CaB₆ in Pm-3m, C at the B position, 8.33% C substitution | r²SCAN | mean dopant-site bond length (CN = 5): 1.665 Å | volumetric strain based on volume per atom: -3.500 %